Calculated properties

- cubic Si in #227, selenium impurity on a silicon site at a pure-edge Lomer dislocation, Burgers vector 1/2⟨110⟩, line along ⟨110⟩, glide plane (001), core structure: 5/7 ring, one defect per 15.4 Å of line: HSE06 on r2SCAN geometries (remark: the same calculation in r2SCAN missed its lab check; may be much too strong, as the cell's other dislocations add to the shear; the crystal between the cell's cores is strongly sheared) defect–dislocation binding energy at E_F = E_V + 0.23 eV, positive for attraction 0.64 eV, defect–dislocation binding energy at E_F = E_V + 0.93 eV, positive for attraction 1.17 eV
- SiC in P63mc, Ta on Si's site at the C core of the Frank partial of vacancy type, 4H polytype, Burgers vector 1/4[0001], line along ⟨11-20⟩, fault plane (0001), lowest core structure found, one defect per 12.3 Å of line: HSE06 on r2SCAN geometries (remark: the same calculation in r2SCAN missed its lab check in Si) defect–dislocation binding energy at E_F = E_V + 0.74 eV, positive for attraction 1.96 eV, defect–dislocation binding energy at E_F = E_V + 2.27 eV, positive for attraction 2.47 eV